Simulation summary

* IrSi (space group Pnma), 0.2 at.% excess Si: r2SCAN + transition-state theory with r2SCAN vibrations (remark: this method missed its lab check on diffusion in compounds; the perfect crystal would probably distort at 0 K; a lower path may exist; the crystal distorts easily, so it may depend on the cell; may not be converged with the cell's size) Ea of the net-transport (non-tracer) diffusivity of Ir along a at 300 °C 3.16 eV, base-10 logarithm of the net-transport diffusion coefficient of iridium along [100], as distinct from its tracer value, in cm²/s at 100 °C -46.1, base-10 logarithm of the net-transport diffusion coefficient of iridium along [100], as distinct from its tracer value, in cm²/s at 300 °C -31.2, base-10 logarithm of the net-transport diffusion coefficient of iridium along [100], as distinct from its tracer value, in cm²/s at 400 °C -27.0, pre-exponential factor of the net-transport (not tracer) diffusion coefficient of Ir along a 0.0004 cm²/s, activation volume for net-transport (non-tracer) diffusion of Ir along the a axis 0.74 atomic volumes